First-principles data

* ordered Ga₀.₇₅Al₀.₂₅As (space group P4̄m2), germanium substitutional on arsenic (next to 2 Al and 2 Ga), 1 in 16: r²SCAN (remark: doubtful) substitution energy 1.72 eV
* InGaPAs (space group Pmm2), nitrogen substitutional on phosphorus (next to 2 Ga and 2 In), 1 in 8: HSE (remark: doubtful: it includes the strain energy of another functional's geometry) substitution energy 1.54 eV